formula & space group & functional & result \\
\hline
Na4GeO4 & #2 & r²SCAN & theoretical band gap 3.58 eV \\
Au2NbGa & P4/mmm & r²SCAN & reflectance (450 nm) 58 %; reflectance (550 nm) 59 %; reflectance (633 nm) 59 %; reflectance (650 nm) 59 % \\
TcTl2I4Br2 & #12 & r2SCAN+rVV10 shifted to the HSE06 gap & refractive index at 589 nm (at 61° from a) 2.98; refractive index at 589 nm (at 22° from c) 3.36; refractive index at 589 nm (along b) 3.43 \\
C12H21NO3S & #4 & r2SCAN+rVV10 & theoretical band gap 5.07 eV \\
HgCo(SeCN)4 & I-4 & r²SCAN & net magnetic moment 0.21 μB per atom \\
SbPoCl & P63mc & r2SCAN+rVV10 & electron mass (in the ab plane) 0.11 m_e; electron mass (along c) 0.20 m_e \\
C4H14N2O7S2Zn & #2 & r2SCAN+rVV10 & elastic constant (C24) -2.1 GPa; elastic constant (C25) -1.3 GPa; elastic constant (C26) -3.2 GPa; elastic constant (C34) -1.1 GPa; elastic constant (C35) 3.3 GPa; elastic constant (C36) -2.3 GPa \\
MgRuSn & P4/nmm & r²SCAN & wavelength (dip in reflectance) 480 nm; reflectance (dip in reflectance) 39 % \\
Mn2Hf & #194 & r²SCAN & theoretical band gap 0.00 eV \\
Pb3S2Cl2 & #12 & HSE & theoretical least direct gap 2.28 eV; theoretical band gap with spin-orbit coupling 1.91 eV; theoretical least direct gap with spin-orbit coupling 1.99 eV \\
Sc2RhSn6 & Cmmm & r²SCAN & volume 22.9 Å³ per atom \\
PuBaN2 & #194 & r²SCAN & quadrupole coupling size (N) 0.663 MHz; highest NQR line (N) 0.497 MHz \\
Sn2Se3 & #62 & r2SCAN+rVV10 & elastic constant (C11) 31.6 GPa; elastic constant (C12) 24.7 GPa; elastic constant (C13) 18.4 GPa; elastic constant (C22) 82.4 GPa; elastic constant (C23) 21.7 GPa; elastic constant (C33) 33.5 GPa \\
MnFr2Te2 & #72 & r2SCAN+rVV10 & volume 44.4 Å³ per atom \\
UPa3Ce4N8 & #166 & r²SCAN & resistivity times mean free path along worst axis 23.9 ×10⁻¹⁶ Ω m²; spin polarisation of current -20 % \\
Pa2BrCl8 & #12 & r2SCAN+rVV10 & site moments (Pa) 0.43 μB \\